DFT results

MoWS₄ (space group #164), neutral W interstitial, 36-atom cell, from the pure elements | rVV10 | defect formation energy 5.38 eV
Nb₂Bi₂Te₃Se₅ (space group #6) | LDA | volume per atom 27.6 Å³ per atom
IrLaSi₃(100) slab (space group #107), 8.6 Å film | PBEsol (remark: doubtful: it includes the strain energy of another functional's geometry) | surface energy per unit area 1.45 J m-2
Ga₅InP₂As₄ (space group #156), neutral Ga vacancy (site 3 of 5), 36-atom cell | WC | computed electronic gap between occupied and empty levels 0.000 eV
RbCsI₂(112̄0) slab (space group #166), 13.5 Å film | HSE06@PBE | computed minimum vertical band gap 4.263 eV
In₂TeSe (space group #160) | PET-OMAD-S+D3(BJ) (machine-learned potential) | volume per atom 30.0 Å³ per atom
MoPt2-type Ni₂V(100) slab, 3.7 Å film | rev-vdW-DF2 | WF 4.75 eV
gray As (space group R-3m), sheet, 2 layers | HSE06 | conduction band minimum below the vacuum level 3.93 eV
Sn3Si8Ge (space group P31m), neutral Ge-on-Si antisite (next to 1 Ge, 2 Si and 1 Sn), 36-atom cell, from the pure elements | LAK (remark: doubtful: it includes the strain energy of another functional's geometry) | defect formation energy -0.12 eV
Zn₂HgCdSe₂S₂ (space group #6) | PBEsol | electron band mass 0.06 m_0
cadmium monoxide(110) slab (space group #225), 10.1 Å film | PBEsol (remark: doubtful: it includes the strain energy of another functional's geometry) | surface energy per unit area 1.35 J m-2 [lab value: CdO (Fm-3m): mean surface energy 0.5 J/m² (rough surface enthalpy from heat of dissolution of powder, heat of solution calorimetry)]
altaite (lead monotelluride) | GW (G₀W₀@PBEsol) | computed bandgap 1.09 eV [lab value: band gap 0.31 eV (cubic, 298 K)]